{"formula": "bare monoclinic HfO2(001)", "case": "surface O atom (bonded to 2 Hf, and to Hf of the adsorbate; 0.1 Å above the adsorbate-free surface's top heavy atom; one of 2 alike) beside intact adsorbed HfCp(NMe2)3, coverage 0.95 per nm²", "xc": "r2SCAN+rVV10", "remark": "the surface is metastable, as it has a lower form; partly dissociated, with a bond stretched by over 18%; a bond of the surface opens", "smallest bonded O–Hf distance [Å]": 2.00, "longest O-Hf bond distance [Å]": 2.21, "O–Hf(ads) bond length [Å]": 2.20}